First-principles data

At the r2SCAN level, a defect pair of a Mg substitutional on Si and a Mg substitutional on Si in 4H-SiC in No. 186 (one Si(h) and one Si(k) site, total magnetic moment 2 μB in charge state 0 and 3 μB in charge state -1, metastable configuration for charge 0) (remark: may be a broken-symmetry spin state; the spin is unsure; such values missed their lab check) shows an E_rel (q = 0, from the q = -1 geometry) of 0.20 eV, a Huang–Rhys factor in charge state 0, starting from the geometry of charge state -1 of 3.0, a 1D effective phonon energy ħΩ, charge 0, 0/-1 CCD of 50 meV, an E_rel (q = -1, from the q = 0 geometry) of 0.22 eV, a Huang–Rhys factor in charge state -1, starting from the geometry of charge state 0 of 3.4 and a 1D effective phonon energy ħΩ, charge -1, 0/-1 CCD of 51 meV.